crystal  space group  functional  remark  bulk modulus [GPa]
Mn4NiC2As  P-6m2  HSE  doubtful  114